Crystal  System  Functional  ⁶⁷Zn electric quadrupole coupling e²qQ/h [MHz]  Spin-up minus spin-down electron count in the atom's Voronoi cell [electrons]
B4 ZnO  nitrogen at an interstitial site, charge 0, spin 1/2, about Cs symmetry, nucleus: Zn with 1 N at 1.94 Å and 3 O at 1.97 to 1.99 Å, 1.94 Å from the atom with the most spin  r2SCAN on HSE06 geometries  -12.2  0.012